monoclinic BiS3Sc (space group P21/m, monoclinic) was studied in DFT-HSE06, where its calculated electronic band gap equals 1.89 eV.
Within HISS, tetragonal NiOsPt6 (space group P4/mmm, tetragonal) is found to have a calculated electronic band gap of 0.00 eV.
Within DFT-PBEsol, tetragonal BaNbO6PbTi (space group I4/mmm, tetragonal) is found to have a calculated electronic band gap of 0.00 eV.
Within DFT-HSE06, trigonal As4GeSTe6 (space group P-3m1, trigonal) is found to have a calculated electronic band gap of 0.49 eV.